SiGeO4 (I-4) / RPA@r²SCAN / SiO2–GeO2 mixing energy (I-42d endmembers as reference) 8.725 meV/atom